DFT results

HSE run on monoclinic InAlGaSbAs2 [C2] (remark: doubtful: it includes the strain energy of another functional's geometry) finished: ΔH_mix relative to InAl2SbAs2 (Imm2) and InGa2SbAs2 (Imm2) = 1.524 meV atom⁻¹